Computed values

Crystal; Symmetry; Functional; Remark; E_form [eV per atom]
tetragonal Ag2AlInTe4; No. 82; DFT (r2SCAN); -; -0.41
rhombohedral Mg5ZnSe6; No. 146; DFT (LDA); doubtful: it includes the strain energy of another functional's geometry; -1.07